| crystal | symmetry | functional | remark | compression modulus [GPa] |
|---|---|---|---|---|
| Sr$_2$PtP | Amm2, #38 | PET-OMat-S (machine-learned potential) | - | 49 |
| ScSbSe | I4/mmm, #139 | PET-OMat-S (machine-learned potential) | - | 69 |
| Li3VS3Se | R3m | DFT (PBEsol) | - | 12 |
| ordered Zr$_{0.5}$Ti$_{2.5}$Sn | I4/mmm, #139 | hybrid DFT (HSE06) | - | 120 |
| LuB$_2$C$_2$ | I4/mcm, #140 | PET-MAD-S 1.6 (machine-learned potential) | - | 164 |
| Ti$_3$ZnAl$_2$ | Cmmm, #65 | PET-OMAD-S (machine-learned potential) | - | 108 |
| CsSnGaCl$_6$ | P312, #149 | DFT (PBEsol) | - | 15 |
| Mg$_6$S$_5$ | C2/m, #12 | PET-MAD-S 1.6+D3(BJ) (machine-learned potential) | - | 75 |
| LaAgPt$_2$In$_2$ | Cccm, #66 | DFT (PBEsol) | - | 118 |
| L10 PdCu | P4/mmm, #123 | PET-OMAD-S (machine-learned potential) | - | 168 |
| Mg$_4$HgZnTe$_6$ | P3m1, #156 | DFT (PBEsol) | - | 39 |
| Ba$_2$Sb$_2$S$_5$ | P2$_1$/c, #14 | DFT (PBEsol) | - | 28 |
| LiScRhP | F-43m, #216 | DFT (PBEsol) | - | 137 |
| In2Y6Ga3Si | I4mm | SevenNet-l3i5 (machine-learned potential) | - | 65 |
| Ti$_5$Ta | P-62m, #189 | EAM (force field) | doubtful: the cell is unstable against strain in DFT | 110 |
| Ga$_4$Se$_2$Te$_3$S | P1, #1 | PET-OMat-S (machine-learned potential) | - | 23 |
| MoPd$_3$ | P6$_3$/mmc, #194 | PET-OMat-S (machine-learned potential) | - | 212 |
| ZrCu$_2$Si$_2$ | I4/mmm, #139 | PET-OMat-S (machine-learned potential) | - | 142 |
| Hf$_2$ZnGa$_3$ | R-3m, #166 | PET-MAD-S 1.6 (machine-learned potential) | - | 110 |
| Ta$_2$W$_2$Co | I4/mmm, #139 | EAM (force field) | not the ground state | 202 |
| ordered CaSe$_{0.25}$Te$_{0.75}$ | R3m, #160 | DFT (PBEsol) | - | 28 |
| WRe2O8 | P-3m1 | rVV10 | - | 40 |
| Sr8PtAu | C2/m | DFT (PBEsol) | - | 15 |
| Ca$_3$As$_2$P | P-62m, #189 | DFT (PBEsol) | - | 53 |